{"compound": "B at the Σ3 (111)[1-10] symmetric tilt grain boundary in bcc Mo", "system": "one solute atom per 0.69 nm²", "method": "DFT-r2SCAN", "remark": "only its sign was checked against measurements", "Rice-Wang change in work of separation per solute atom, solute at its most stable site on either fracture surface (negative if embrittling) [eV]": 0.92, "areal change in separation energy caused by the solute, for the most favorable site on either fracture surface [J m-2]": 0.21}
{"compound": "wurtzite GaN", "space_group": "P63mc", "system": "As(Ga), charge state +2", "method": "DFT-HSE06", "on-site spring constant k_min of arsenic in the most compliant direction [eV/Å²]": 33.4, "As self-force constant in the principal direction of intermediate stiffness [eV/Å²]": 34.8, "on-site spring constant k_max of arsenic in the direction of greatest stiffness [eV/Å²]": 34.8}
{"compound": "amorphous HfO2 with 6.7 OH per nm²", "system": "surface Hf atom (bonded to 6 O, and to F of the adsorbate; 3.1 Å below the adsorbate-free surface's top heavy atom) beside reacted XeF2 (split into Xe (with no bond to the surface) and 2 × F (on Hf)), coverage 0.84 per nm²", "method": "r2SCAN+rVV10", "remark": "one small patch, and a learned potential made the glass; other products may be lower", "min. Hf-O bond distance [Å]": 2.10, "maximum bond distance r_max(Hf–O) [Å]": 2.37, "r(Hf_surf–F_ads) [Å]": 1.96}
{"compound": "pair of neutral S and Ni atoms in vacuum", "system": "lowest-energy state found, separate α and β spatial orbitals", "method": "scalar-relativistic r2SCAN", "N_α − N_β at R = 1.2 Å": 2, "N_α − N_β at R = 1.3 Å": 2, "N_α − N_β at R = 1.4 Å": 2, "N_α − N_β at R = 1.5 Å": 2, "N_α − N_β at R = 1.6 Å": 2, "N_α − N_β at R = 1.8 Å": 2}
{"compound": "perovskite BaTiO3 containing 1 Ba vacancy and 2 interstitial H per 8 formula units", "system": "zero-stress geometry in P1, lowest-energy atomic arrangement found, axes chosen so that a_pc ≤ b_pc ≤ c_pc", "method": "DFT-PBEsol", "remark": "the same calculation in r2SCAN+rVV10 missed its lab check; the cell is polar, so this may be a frozen ferroelectric's response", "a-axis soft-mode frequency [cm^-1]": 78, "frequency of the soft mode polarized along b [cm^-1]": 309, "polar soft-mode frequency ω_SM along c [cm^-1]": 264, "soft-mode fraction of the ionic dielectric constant along a": 0.26, "soft-mode fraction of the ionic dielectric tensor component ε_ion,bb": 0.10, "soft-mode fraction of the ionic dielectric constant along c": 0.13}
{"compound": "Σ5 (430)/(100)[001] asymmetric tilt grain boundary in diamond-cubic Ge", "method": "DFT-PBEsol", "remark": "not checked against measurements", "grain boundary energy [J m-2]": 0.278}
{"compound": "reaction SiCl2* → SiCl* + Cl* on Si-terminated ZrSi2(021) (axes c < a < b)", "method": "rev-vdW-DF2", "remark": "the saddle is mainly another motion than the bond's breaking", "Si–Cl distance in the transition state, breaking bond [Å]": 2.30, "magnitude of the imaginary vibrational wavenumber at the saddle point, slab kept rigid [cm^-1]": 20, "net Bader charge on the adsorbate in the activated complex [e]": -0.46, "zero-point energy contribution to the forward activation barrier [eV]": -0.01}
{"compound": "Si(001)-(2×1) with SB steps having rebonded edges and H passivation away from the reaction site", "system": "reaction GeH3SiH3(g) → GeH3* + SiH3* (dissociative adsorption) at two neighbouring rebonded atoms at a step's foot (bare Si and bare Si), periodic surface cell, 4.73 nm²", "method": "RPBE//r2SCAN+rVV10", "remark": "r2SCAN+rVV10 missed its lab check on barriers", "ΔE‡ (from the adsorbed state) [eV]": 0.28, "E_TS relative to separated reactants [eV]": 0.34, "overall barrier height, largest energy difference between any state and a later, higher one [eV]": 0.34}
{"compound": "metal-insulator-metal stack (amorphous HfO2, TiN(001) electrodes)", "system": "O atom (bonded to 2 Hf at 2.00 Å and 1 Ti at 2.04 Å; 2.9 Å from the defect's centre; 2.0 Å into the amorphous HfO2 from the electrode's outer plane) at O on N's site (in the electrode's outer plane) in a stack", "method": "DFT-r2SCAN", "remark": "one small model of the interface; the stack has a lower, rebuilt form", "ground-state Bader charge of O [e]": -1.31, "occupancy gain of the atom carrying the core hole (states within about ±1 eV of E_F)": 0.00}
{"compound": "adsorbed HfBr3 on the silicon-terminated (210) surface of HfSi (indexed with b < c < a)", "method": "RPBE//rev-vdW-DF2", "remark": "the same calculation in rev-vdW-DF2 missed its lab check", "adsorbate binding energy (negative = attractive) [eV]": -2.55, "E_form (ref. Hf(s), HBr(g), H2(g)) [eV]": -5.29}
{"compound": "interstitial H in amorphous Ga-Zn-O with an Ga/Zn atomic ratio of 5/1", "system": "averaged over samples", "method": "HISS + transition-state theory with r2SCAN prefactors", "remark": "a learned potential made the glass; the activation energy is too high, to judge by measurements", "effective activation energy of defect diffusion, charge state +1, 100 to 400 °C [eV]": 1.46}
{"compound": "bixbyite In2O3", "space_group": "Ia-3", "system": "vacancy of In, in its lowest form at each charge", "method": "DFT-HSE06", "remark": "not checked against measurements", "relaxation volume in charge state 0 [Å3]": 3.1}